{"formula": "Si0.5Ge0.5(100), with OH on each dimer's Si and H on its Ge, on alternate sides of the row", "case": "MoCl5 adsorbed on a full inhibitor layer of (dimethylamino)trimethylsilane (bound by SiMe3(NMe2) + H* → SiC3H9* + C2H7N; 3.3 per nm²), 1.22 nm² cell", "xc": "r2SCAN+rVV10", "remark": "not checked against measurements; one random arrangement of the alloy", "molecular adsorption energy, E(surface + molecule) − E(surface) − E(molecule) [eV]": -0.75}
{"formula": "amorphous Al2O3 bearing 7.2 fluorine atoms per square nanometer", "case": "reaction F* + HfCl4 → Cl* + HfFCl3 at a full inhibitor layer of aniline (bound by aniline → aniline*; 0.9 per nm²), surface cell area 1.11 nm²", "xc": "rev-vdW-DF2//r2SCAN+rVV10", "remark": "not checked against measurements; one patch of a glass that a learned potential made; the slab has a lower form", "E_TS relative to the separated reactants [eV]": -0.87, "activation barrier from the adsorbed state [eV]": 0.23, "ΔE_TS, inhibited minus uninhibited surface, each at its best site [eV]": -0.36, "overall reaction energy, separated reactants to separated products [eV]": 0.01}
{"formula": "β-Si3N4(0001) with 6.0 OH and 6.0 NH per nm²", "case": "reaction O-[C4H12NSi]* + MoCl5 → O-MoCl4* + [C4H12NSi]Cl at a full inhibitor layer of bis(dimethylamino)dimethylsilane (bound by SiMe2(NMe2)2 + H* → SiC4H12N* + C2H7N; 2.0 per nm²), 1.50 nm² cell", "xc": "rev-vdW-DF2//r2SCAN+rVV10", "remark": "not checked against measurements; the slab has a lower form", "final-state energy with products adsorbed, relative to reactants at infinite separation [eV]": 0.36}
{"formula": "Ru (0001), bare", "case": "(2,4-dimethylpentadienyl)(ethylcyclopentadienyl)ruthenium adsorbed on a full inhibitor layer of ethanol (bound by EtOH → C2H5O* + ½ H2; 5.7 per nm²), surface cell area 1.57 nm²", "xc": "optB88-vdW//r2SCAN+rVV10", "remark": "not checked against measurements", "molecular adsorption energy, E(surface + molecule) − E(surface) − E(molecule) [eV]": -0.77}
{"formula": "wurtzite-structure (B4) CoO(0001) with 5.7 bridging OH per nm², standing in for the native oxide of cobalt", "case": "reaction O-H* + Hf(NMe2)4 → O-Hf(NMe2)3* + HNMe2 (Hf(NMe2)4 = tetrakis(dimethylamido)hafnium) at a full inhibitor layer of butylphosphonic acid (bound by BuPO3H2 → PC4H10O3* + H*; 2.8 per nm²), less one molecule per cell,, surface cell area 1.40 nm², p = 10 Pa", "xc": "transition-state theory on rev-vdW-DF2//r2SCAN+rVV10", "remark": "not checked against measurements; a product has no bond to the surface, and might desorb; this method nearly closes the oxide's gap; with estimated vibrations", "Arrhenius desorption energy E_des of the gaseous product, T = 250 °C [eV]": 0.42, "250 °C desorption rate constant of the gaseous product, as log10(k/s⁻¹)": 12.8}
{"formula": "bare W(110)", "case": "reaction WOCl4 → WOCl3* + Cl* at a full inhibitor layer of aniline (bound by aniline → C6H6N* + ½ H2; 2.7 per nm²), less one molecule per cell,, 1.48 nm² cell", "xc": "r2SCAN+rVV10", "remark": "an unconfirmed saddle", "Bader charge of the reacting Cl atom at the transition state [e]": -0.63}
{"formula": "bare W-terminated (0001) WC", "case": "reaction Ru(tmm)(CO)3 → C7H5O3Ru* + H* (by C-H scission; Ru(tmm)(CO)3 = tricarbonyl(trimethylenemethane)ruthenium), surface cell area 0.88 nm², p = 10 Pa", "xc": "transition-state theory on r2SCAN+rVV10", "remark": "this method missed its lab check on sticking probabilities; the adsorbed molecule has a nearly broken bond; with estimated vibrations", "base-10 logarithm of the per-site net rate in s⁻¹ at 150 °C, assuming no competing reactions": 4.2, "base-10 logarithm of the per-site net rate in s⁻¹ at 250 °C, assuming no competing reactions": 4.2, "base-10 logarithm of the per-site net rate in s⁻¹ at 350 °C, assuming no competing reactions": 4.1, "base-10 logarithm of the per-site net rate in s⁻¹ at 450 °C, assuming no competing reactions": 4.1}
{"formula": "TiN (100), bare", "case": "reaction Mo(CO)6 → Mo(CO)5* + CO* at a full inhibitor layer of aniline (bound by aniline → C6H6N* + ½ H2; 4.5 per nm²), surface cell area 1.78 nm², p = 10 Pa", "xc": "transition-state theory on optB88-vdW//r2SCAN+rVV10", "remark": "not checked against measurements; from a constrained structure, not a true saddle; the inhibitors move aside, over an unknown barrier; with estimated vibrations", "Arrhenius activation energy for reaction from the adsorbed state (250 °C) [eV]": 4.18, "log10[k(250 °C)/s⁻¹] for the adsorbed precursor state reacting": -29.7, "decadic logarithm of the reaction probability per incident molecule at 250 °C": -43.1}
{"formula": "dried a-SiO2 substrate with strained Si exposed at the surface and free OH at 1.4 groups/nm²", "case": "tricarbonyl(trimethylenemethane)ruthenium adsorbed on a full inhibitor layer of (dimethylamino)trimethylsilane (bound by SiMe3(NMe2) → SiC3H9* + C2H6N*; 0.7 per nm²), surface cell area 1.45 nm²", "xc": "ωB97M-V//r2SCAN+rVV10", "remark": "not checked against measurements; one patch of a glass that a learned potential made; the slab has a lower form", "molecular adsorption energy, E(surface + molecule) − E(surface) − E(molecule) [eV]": -0.80}
{"formula": "bare Cu(111) versus methylated amorphous SiO2 (a model of SiOCH), with 2.8 Si-CH3 and 1.4 OH per nm²", "case": "initial uptake of bis(1-dimethylamino-2-propoxo)copper with no inhibitor, precursor at 10 Pa", "xc": "transition-state theory on rev-vdW-DF2//r2SCAN+rVV10 (no better than guessing on published processes)", "remark": "this method missed its lab check on sticking probabilities; first steps on ideal surfaces, not a film's selectivity; one patch of a glass that a learned potential made; the slab may have a lower form; this approach missed its lab check on selectivity; uptake on Cu(111) may be too high", "log10 of the uptake selectivity for Cu(111) over SiOCH (ratio of rates) at 150 °C": 0.4, "log10 of the uptake selectivity for Cu(111) over SiOCH (ratio of rates) at 250 °C": 0.4, "log10 of the uptake selectivity for Cu(111) over SiOCH (ratio of rates) at 350 °C": 0.9}
{"formula": "Mo (110), bare", "case": "reaction C4H10N* → C4H9* + HN* at a full inhibitor layer of butylamine (bound by BuNH2 → C4H10N* + ½ H2; 5.9 per nm²), surface cell area 1.54 nm²", "xc": "r2SCAN+rVV10", "remark": "this method missed its lab check on layers' densities and losses; the products may lie far above their lowest places", "energy change of reaction, with the products still adsorbed [eV]": -0.58}
{"formula": "hydroxylated monoclinic ZrO2(-111), with 4.5 bridging OH per nm², carrying the product of O-H* + Mo(NtBu)2(NMe2)2 → O-Mo(NtBu)2(NMe2)* + HNMe2", "case": "reaction Mo(NtBu)2(NMe2)* + H2 → MoH(NtBu)2* + HNMe2, surface cell area 1.33 nm², p = 10 Pa", "xc": "transition-state theory on r2SCAN+rVV10", "remark": "not checked against measurements", "250 °C desorption rate constant of the gaseous product, as log10(k/s⁻¹)": 10.3, "decadic logarithm of the reaction probability per incident molecule at 250 °C": -18.0}
{"formula": "Rh (111), bare", "case": "reaction MoO2Cl2 → MoO2Cl* + Cl*, surface cell area 0.99 nm²", "xc": "r2SCAN+rVV10", "remark": "not checked against measurements; r2SCAN+rVV10's magnetism here may be an artefact", "ΔE_rxn (separated reactants → adsorbed products, surface annealed) [eV]": -3.19}
{"formula": "AlN(0001), with NH2 on three in four of the top Al atoms and NH3 on the rest, carrying the product of Mo(cht)(CO)3 → Mo(cht)(CO)2* + CO", "case": "reaction Mo(cht)(CO)2* + H2 → Mo(cht)(CO)(H2)* + CO, surface cell area 1.00 nm²", "xc": "r2SCAN+rVV10", "remark": "not checked against measurements; the ligand could probably leave far faster unaided; the polar slab has an unscreened field", "activation barrier from the adsorbed state [eV]": 2.03, "E_TS relative to the separated reactants [eV]": 1.95}
{"formula": "a-HfO2 with an OH site density of 6.7 sites/nm²", "case": "reaction O-H* + ZnEt2 → O-ZnEt* + C2H6 (ZnEt2 = diethylzinc) at a full inhibitor layer of aniline (bound by aniline + OH* → C6H6N* + H2O; 4.2 per nm²), surface cell area 1.19 nm²", "xc": "ωB97M-V//r2SCAN+rVV10", "remark": "not checked against measurements; one patch of a glass that a learned potential made", "E_TS relative to the separated reactants [eV]": 0.78, "activation barrier from the adsorbed state [eV]": 1.46, "ΔE_TS, inhibited minus uninhibited surface, each at its best site [eV]": 1.05, "final-state energy with products adsorbed, relative to reactants at infinite separation [eV]": -1.29, "overall reaction energy, separated reactants to separated products [eV]": -1.22}
{"formula": "amorphous Ta2O5 with 4.7 OH per nm², carrying the product of O-H* + MoO2Br2 → O-MoO2Br* + HBr", "case": "reaction MoO2Br* + H2 → MoHO2* + HBr, surface cell area 1.27 nm²", "xc": "ωB97M-V//r2SCAN+rVV10", "remark": "not checked against measurements; one patch of a glass that a learned potential made; the adsorbed and transition states count from slightly different forms of the surface; the precursor's own reaction is doubtful; the slab has a lower form", "activation barrier from the adsorbed state [eV]": 1.72}
{"formula": "amorphous MoO3, OH coverage 4.1 nm⁻² (native MoOx model)", "case": "reaction Ru(EtCp)2 → C14H17Ru* + H* (by C-H scission; Ru(EtCp)2 = bis(ethylcyclopentadienyl)ruthenium) at a full inhibitor layer of bis(dimethylamino)dimethylsilane (bound by SiMe2(NMe2)2 + H* → SiC4H12N* + C2H7N; 2.0 per nm²), less one molecule per cell,, surface cell area 1.46 nm², p = 10 Pa", "xc": "transition-state theory on optB88-vdW//r2SCAN+rVV10", "remark": "not checked against measurements; from a constrained structure, not a true saddle; one patch of a glass that a learned potential made; the adsorbed precursor is ionized, so this holds only at about one per cell; the product can fall back, so it assumes a further step that takes 1 s; with estimated vibrations", "base-10 logarithm of the per-site net rate in s⁻¹ at 150 °C, assuming no competing reactions": -8.0, "base-10 logarithm of the per-site net rate in s⁻¹ at 250 °C, assuming no competing reactions": -8.8, "base-10 logarithm of the per-site net rate in s⁻¹ at 350 °C, assuming no competing reactions": -9.6}
{"formula": "bare C54-TiSi2(001)", "case": "reaction [C2H5O]* + Hf(NMe2)4 → NMe2* + [C2H5O]Hf(NMe2)3 (Hf(NMe2)4 = tetrakis(dimethylamido)hafnium) at a full inhibitor layer of ethanol (bound by EtOH → C2H5O* + H*; 5.1 per nm²), less one molecule per cell,, 1.57 nm² cell, gas at 10 Pa", "xc": "transition-state theory on optB88-vdW//r2SCAN+rVV10", "remark": "not checked against measurements; a lower path may exist; from a constrained structure, not a true saddle; the slab has a lower form; with estimated vibrations", "log10[k(250 °C)/s⁻¹] for the adsorbed precursor state reacting": -7.6}
{"formula": "GaN(0001) with three OH and one H2O per four surface Ga atoms", "case": "reaction Mo(CO)6 → Mo(CO)5* + CO, surface cell area 1.05 nm², p = 10 Pa", "xc": "transition-state theory on optB88-vdW//r2SCAN+rVV10", "remark": "r2SCAN+rVV10 missed its lab check on sticking probabilities; the polar slab has an unscreened field; the slab has a lower form", "base-10 logarithm of the per-site net rate in s⁻¹ at 150 °C, assuming no competing reactions": -10.8, "base-10 logarithm of the per-site net rate in s⁻¹ at 250 °C, assuming no competing reactions": -8.8, "base-10 logarithm of the per-site net rate in s⁻¹ at 350 °C, assuming no competing reactions": -7.4, "base-10 logarithm of the per-site net rate in s⁻¹ at 450 °C, assuming no competing reactions": -6.3}
{"formula": "hydroxylated (0001) surface of hexagonal La2O3 with 10.0 OH groups per nm²", "case": "HfCl4 adsorbed on a full inhibitor layer of butanethiol (bound by BuSH + OH* → C4H9S* + H2O; 5.8 per nm²), surface cell area 1.20 nm²", "xc": "r2SCAN+rVV10", "remark": "the slab has a lower form; the surface has many forms, and lower ones may exist", "nearest-neighbor distance from the molecule's Hf to inhibitor C [Å]": 3.71, "height of the precursor's Hf relative to the undisturbed layer's topmost non-H atom [Å]": 3.0, "net Bader charge on the adsorbed molecule [e]": 0.00}
{"formula": "bare cubic TaN(100), distorted", "case": "reaction HfCl4 → HfCl4* (between the inhibitors) at a full inhibitor layer of 3-hexyne (bound by hexyne → C6H9* + ½ H2; 3.2 per nm²), less one molecule per cell,, surface cell area 1.54 nm², p = 10 Pa", "xc": "transition-state theory on rev-vdW-DF2//r2SCAN+rVV10", "remark": "not checked against measurements; from a constrained structure, not a true saddle; its electronic state is in doubt; the ideal slab's distortion is peculiar to this cell; the top may be a constrained point on the way into the layer; with estimated vibrations", "base-10 logarithm of the per-site net rate in s⁻¹ at 150 °C, assuming no competing reactions": 0.7, "base-10 logarithm of the per-site net rate in s⁻¹ at 250 °C, assuming no competing reactions": 0.5, "base-10 logarithm of the per-site net rate in s⁻¹ at 350 °C, assuming no competing reactions": 0.3}
{"formula": "Cu (111), bare", "case": "tricarbonyl(trimethylenemethane)ruthenium adsorbed on a full inhibitor layer of 1-hexene (bound by BuCHCH2 → C6H11* + ½ H2; 2.7 per nm²), less one molecule per cell,, surface cell area 1.48 nm², p = 10 Pa", "xc": "transition-state theory on rev-vdW-DF2//r2SCAN+rVV10", "remark": "not checked against measurements; the inhibitors move aside, over an unknown barrier; with estimated vibrations", "log10 of the equilibrium fractional coverage by the intact molecule at 250 °C, ignoring reactions": -9.5}
{"formula": "amorphous WO3 with 4.1 OH per nm² (a model of tungsten's native oxide), carrying the product of O-H* + RuCp2 → O-Ru(C5H5)* + CpH", "case": "reaction Ru(C5H5)* + H2 → RuH* + CpH, surface cell area 1.46 nm²", "xc": "r2SCAN+rVV10", "remark": "one patch of a glass that a learned potential made; the precursor's own reaction is doubtful", "Ru-H distance of the bond formed in the reaction, in the product geometry [Å]": 1.57}
{"formula": "Si(110) slab with one H adsorbed on each Si atom of the top layer", "case": "reaction Si-H* + GeCl4 → Si-GeCl3* + HCl, surface cell area 1.25 nm², p = 10 Pa", "xc": "transition-state theory on optB88-vdW//r2SCAN+rVV10", "remark": "r2SCAN+rVV10 missed its lab check on sticking probabilities; with estimated vibrations", "log10[k(250 °C)/s⁻¹] for the adsorbed precursor state reacting": -8.9}